formula & symmetry & functional & result \\
\hline
Bi2CuUS6 & R3 & r²SCAN+rVV10 & site moments (Cu) -0.04 μB; site moments (U) 1.21 μB \\
AgScUSe$_{4}$ & Imma & DFT-HSE06 & calculated band gap 1.75 eV \\